With hybrid DFT (HSE06), we obtain for the N_{B}–N_{B} pair in h-boron nitride (P6₃/mmc) (at the measured lattice, charge -1, spin 1/2, about C1 symmetry, nucleus: B with 3 N at 1.43 to 1.44 Å, 2.43 Å from the atom with the most spin) (remark: a lower, rearranged state exists; in a test radical the isotropic part was over 25% off the all-electron value) a boron-11 hyperfine tensor eigenvalue closest to zero of 11.4 MHz, an intermediate-magnitude principal value of the ¹¹B hyperfine tensor of 12.4 MHz, a largest-magnitude principal value of A(¹¹B) of 17.6 MHz and a core-polarization contribution to the ¹¹B isotropic hyperfine coupling constant of -0.93 MHz.
With hybrid DFT (HSE06), we obtain for Co on Al's site in wurtzite AlN (P63mc) (charge -1, spin 3/2, about C3v symmetry, nucleus: N with 3 Al at 1.84 to 1.86 Å and 1 Co at 2.02 Å, 2.02 Å from the atom with the most spin, mean of 3 alike) a p contribution to the site's PAW-sphere spin magnetisation of 0.031 electrons.
With r2SCAN + one-dimensional multiphonon theory with HSE06 coupling, we obtain for the Ag_{Zn}–V_{Zn} pair in zinc oxide (M_tot = 1 μ_B at q = 0, M_tot = 0 μ_B at q = -1) (remark: depends on the cell's size; such values missed their lab check badly, and real capture can be far faster) a direct MPE hole capture cross section at 300 K (initial charge -1) of 3.6e-15 cm².
Calculations on an O atom (bonded to 2 Si at 1.61 to 1.65 Å with an angle of 135°; 3.4 Å from the defect's centre; 1.4 Å into the amorphous SiO2 from the interface) at a Ge dangling bond (backed by two Si and one Ge) (charge -1; 0.7 Å into the Si0.25Ge0.75 from the interface) in a stack of SiO₂/Si₀.₂₅Ge₀.₇₅(001) with the substrate at its relaxed lattice constant with r2SCAN ΔSCF on HSE06 geometries (remark: atoms' shifts narrowly missed their lab check; one small model of the interface; the alloy is an ordered stand-in) yield an EB − ⟨EB⟩ for O 1s (average taken inside the amorphous SiO₂ without the defect) of -1.36 eV.
With DFT (LDA), we obtain for Pca2₁ Hf₀.₅Zr₀.₅O₂ with 12.5% Y on cation sites, compensated by vacancies on 3.12% of O sites (in-plane lattice fixed to the polar phase's (001) plane at 0% biaxial strain, most stable orientation of this phase, one Hf₁₄Zr₁₄Y₄O₆₂ special quasirandom structure) (remark: not checked against measurements) a ΔE vs. polar Pca21 film of 0.0 meV per formula unit.
With hybrid DFT (HSE06), we obtain for the Al_{Sn}–Sb_{Sn} pair in rutile tin dioxide (P4₂/mnm) (lowest-energy structure taken separately for each charge) (remark: not checked against measurements) an algebraically smallest eigenvalue of Pij, the elastic dipole tensor, in the 0 charge state (positive if the crystal expands) of -18.8 eV, a second-largest principal component of the elastic dipole tensor for charge state 0 (positive if the defect expands the lattice) of -14.4 eV and a highest principal component of the elastic dipole tensor, P_max (charge state 0, positive for expansion of the host) of -10.8 eV.
Calculations on the reaction O(surface) + 2 HF(g) → 2 F(surface) + H2O(g) on fluorinated monoclinic ZrO₂(001), with 7.5 bridging F per nm², after replacing 2.8 O per nm² by 2 F each (surface unit cell of 1.07 nm²) with rev-vdW-DF2//r2SCAN+rVV10 (remark: not checked against measurements; a rebuilt layer, which a real surface needn't reach) yield an average ΔE of reaction over the coverage range from zero to the present coverage of -1.54 eV and an average reaction energy from 1.9 per nm² to this coverage of -1.44 eV.
With PBEsol ΔSCF on r2SCAN geometries, we obtain for the N_{Ge}–Sb_{Ge} pair in germanium (at the measured lattice, charge 0, atom: Sb with 3 Ge at 2.61 to 2.62 Å and 1 N at 3.13 Å, part of the defect) (remark: such values missed their lab check, which had only other elements; one k-point can split like atoms by about 0.3 eV) a Sb 3d BE shift referenced to the antimony-on-germanium defect with charge +1 of -0.89 eV.